r2SCAN+rVV10 gives the reaction Ga-O + HBr → Ga-Br + H-O of one molecule with one Ga-O bond in amorphous-phase InGaZnO4 (typical 1.89 Å bond, attacked Ga [5 O], leaving O [2 Ga, 1 Zn, 1 In, 97°, 99° and 136° to the bond]) (remark: this method missed its lab check on reaction energies; a learned potential made the glass; other bonds change too; the search is unsure in glasses with a metal; the molecule falls apart with no barrier; the attacked bond doesn't fully break; includes a lasting rearrangement of the glass) an overall reaction energy from the free gas molecule and guest-free glass to the product (negative if downhill) of 0.92 eV.
r2SCAN+rVV10 gives the band of the bend of OH bonded to Si (mixed with the motion of the slab's own bonds; the higher in wavenumber of 2 such; one mode per cell) on dried amorphous SiO2 with strained, exposed Si sites and 1.4 free OH/nm² (cell covering 1.5 square nanometres) (remark: one small patch, and a learned potential made the glass) a participation of the named motion in the band of 71 %.